orthorhombic silicon diphosphide in Pbam by the RPA on two polymorphs (on r²SCAN's orbitals) → random-phase approximation (RPA) energy referenced to the alternative crystal structure 7 meV atom⁻¹
LiCaN in Pnma by the RPA on two polymorphs (on r²SCAN's orbitals) → random-phase approximation (RPA) energy referenced to the alternative crystal structure -11 meV atom⁻¹
tetragonal scheelite bismuth vanadate by the RPA on two polymorphs (on r²SCAN's orbitals) → random-phase approximation (RPA) energy referenced to the alternative crystal structure -11 meV atom⁻¹